amorphous InGaZnO4 generated with a cooling rate of 270 K/ps, In atom (bonded to 5 O and 1 H; to 6 O without the defect; 2.28 Å from the defect) at an O vacancy holding two H (charge +2; as one H on metal and a hydroxyl; the missing O was bonded to 2 In, 1 Ga and 1 Zn; nearest metals Ga at 1.7 Å, Zn at 2.2 Å, In at 2.3 Å, In at 2.3 Å and In at 3.7 Å) / HSE06 on r2SCAN geometries (remark: such values missed their lab check, which had only other elements; a learned potential made the glass) / ¹¹⁵In nuclear quadrupole coupling constant (C_Q) 210 MHz
ZrO2:Ge (Pca2₁, Ge on 9.38% of cation sites), σ = 0, single SQS configuration, Zr29Ge3O64 / r2SCAN+rVV10 (remark: not checked against measurements; the polar phase is strongly distorted) / unit-cell edge length a 5.306 Å / b-axis length 5.025 Å / unit-cell dimension along the c axis 5.066 Å
Hf-Ir compound HfIr3 in Pm-3m, No. 221 / HSE06 hybrid DFT (remark: not checked against measurements) / Fermi surface area (both spin channels included) 31.8 Å⁻² / ⟨vF⟩ 7.75 ×10⁵ m/s / N(EF) 0.464 states/(eV atom)
clean (100) surface of TiN, surface N atom (bonded to 5 Ti, and to Mo of the adsorbate; level with the adsorbate-free surface's top heavy atom) beside the adsorbed product of the step MoCl5 → MoCl4* + Cl*, surface concentration Γ = 0.86 nm⁻² / r2SCAN on r2SCAN+rVV10 geometries (remark: the product may have lower forms) / Bader charge on N in the ground state -1.72 e / Bader atomic charge q(N) in the core-hole final state, hole charge counted -1.46 e
CH3/HfN(100) with mixed Hf/N termination / optB88-vdW//rev-vdW-DF2 (remark: the same calculation in rev-vdW-DF2 missed its lab check on binding energies; the program warned about an electronic state) / harmonic free energy of adsorption at 10 Pa and 200 °C -1.43 eV / harmonic free energy of adsorption at 10 Pa and 300 °C -1.21 eV / harmonic free energy of adsorption at 10 Pa and 400 °C -1.00 eV
hexagonal lanthanum(III) oxide in P-3m1, No. 164, Mn incorporated on the La sublattice, spin-polarized, total moment 1 μB at charge state +3 and 2 μB at charge state +2 / HISS (remark: the spin is unsure; may be a broken-symmetry spin state; the host also self-traps holes; such values missed their lab check) / vertical photoionization energy for hole emission from charge state +3 2.28 eV
SiO2/Si0.75Ge0.25(001) strained to Si, Si dangling bond (backed by two Si and one Ge, a model of the Pb1 centre) near the interface, 1.0 Å into the Si0.75Ge0.25 from interface 1, total charge 0, reaction: Si• + HCl → Si-Cl + H / HSE06 hybrid DFT (remark: one path at one site in one model; a route with other bond changes is lower; not checked against measurements) / energy at the top of the minimum-energy path relative to the unreacted neutral dangling bond and isolated HCl 1.91 eV
gas-phase dissociative ionization e⁻ + Mo(PMe3)2 → Mo(PMe3)⁺ + PMe3 + 2 e⁻ / PBE0-D3(BJ)//ωB97X-D3(BJ) (remark: not checked against measurements) / thermodynamic threshold (T = 0 K) 5.77 eV